Calculated properties

We ran r²SCAN on orthorhombic disilicon dinitride oxide (Cmc2_1) (sinoite structure, axes c < b < a, in tension along [001], other stresses relaxed) and found that its d(Si–N) of the most stretched bond at tensile strain ε = 0% is 1.720 Å, its d(Si–N) of the most stretched bond at tensile strain ε = 1% is 1.727 Å, its d(Si–N) of the most stretched bond at tensile strain ε = 2.5% is 1.737 Å, its d(Si–N) of the most stretched bond at tensile strain ε = 5% is 1.758 Å, its d(Si–N) of the most stretched bond at tensile strain ε = 7.5% is 1.783 Å and its d(Si–N) of the most stretched bond at tensile strain ε = 10% is 1.813 Å.